PBE run on monoclinic Co₃NiSi₈ in C2/m finished: density of states within about 0.4 eV of the Fermi level = 0.265 states/eV per atom
WC run on orthorhombic Hf₃N₈Nb₅ in Fmm2 (remark: doubtful: the average over energy may be far from the value at the Fermi level itself, and can even change the other way) finished: density of states within about 0.4 eV of the Fermi level = 0.333 states/eV per atom